| formula | symmetry | functional | remark | enthalpy of mixing ΔH_mix from the P6/mmm end members Mn3CdGe2 and Re3CdGe2 [meV per atom] |
|---|---|---|---|---|
| Mn3Re3Cd2Ge4 (manganese rhenium cadmium germanide) | #65 | optB86b-vdW | doubtful: it includes the strain energy of another functional's geometry | -14.93 |